We ran TM on Sc_Y in yttrium aluminum garnet (Y₃Al₅O₁₂) (sublattice concentration 1/12) (remark: doubtful: it includes the strain energy of another functional's geometry) and found that its substitutional energy is 0.70 eV.
When In_Ti in a sheet of TiPtSe₄ (sublattice concentration 1/6) is calculated with vdW-DF-cx (remark: doubtful: it includes the strain energy of another functional's geometry), the substitutional energy is 3.08 eV.
We ran DFT-r2SCAN on Ag_In in LaZnIn [P6₃mc] (sublattice concentration 1/8) and found that its substitutional energy is 1.16 eV.
We ran DFT-PBEsol on Hg_In (site 3 of 5) in In₅N₃P₂ [Cm] (sublattice concentration 1/15) and found that its substitutional energy is 0.72 eV.
When Sn_V in tetragonal spinel ZnV₂O₄ (sublattice concentration 1/8) is calculated with DFT-r2SCAN (remark: doubtful: the run may have ended in a false, metastable or unconverged electronic or spin state), the substitutional energy is 2.97 eV.
We ran BEEF-vdW on B substituting for N in RuN2 [Pnnm] (1 in 16) (remark: doubtful: it includes the strain energy of another functional's geometry) and found that its substitutional energy is -0.12 eV.
We ran DFT (LDA) on Zn substituting for Mg (13-fold site) in Mg6RhAg [C2/m] (1 in 24) (remark: doubtful: it includes the strain energy of another functional's geometry) and found that its substitutional energy is 0.24 eV.
We ran PET-OMat-S (machine-learned potential) on a substitutional vanadium impurity at the Mo site in beta-Mn-type Mo₃Al₂C (sublattice concentration 1/12) and found that its substitutional energy is -0.53 eV.